Calculated properties

| Compound | Space group | Case | Theory | Result |
|---|---|---|---|---|
| Rb2AuCuSe2 | C2/m | - | r2SCAN meta-GGA | theoretical density 4.750 g/cm3; average nearest-neighbor distance 2.706 Å; lattice parameter a 15.28 Å; unit-cell edge length b 5.126 Å; c-axis lattice parameter 5.261 Å; angle between the a and c axes of the conventional cell 91.12 deg |
| NaBrCl2 | R-3m, No. 166 | - | DFT (PBEsol) | mh* (harmonic average over directions) 1.545 m0 |
| Ag2ScBO4 | I-4, No. 82 | [100]–[001] shear strain: +2.4% | r2SCAN meta-GGA | lowest ω_opt(Γ) (< 0 if imaginary) 62.46 cm-1; relative permittivity εr (electronic contribution, averaged over directions) 4.589; polarization-averaged long-wavelength refractive index 2.142 |
| AgInSeTe | Cc | - | r2SCAN meta-GGA | me* 0.06 m0 |
| InAl2P2N | I-4m2, No. 119 | - | DFT (PBEsol) | aggregate shear-wave velocity VS 3.385 km/s; Debye temperature from elastic constants 432.7 K |
| AlP3 | R-3m, No. 166 | - | HSEsol | computed bandgap energy 0.00 eV |
| BeHg3S2Se2 | Fmm2, No. 42 | - | HSE06 hybrid DFT | atomic volume 24.0 Å³ per atom |
| 9R-BaRuO3 | R-3m, No. 166 | -2.4% [11-20] uniaxial strain | r2SCAN meta-GGA | lowest ω_opt(Γ) (< 0 if imaginary) 70.10 cm-1 |